According to HSE06@PBE, a film with its surfaces parallel to the (110) planes of KCl (approx. thickness 9 Å, Na instead of the outermost K) has a CBM depth below vacuum of 1.92 eV. According to PBEsol+D3(BJ), the ordered Zn$_{0.5}$Hg$_{0.5}$Te (11$\bar{2}$0) surface (No. 160) (4.5 Å thin film) has a CBM depth below vacuum of 3.53 eV.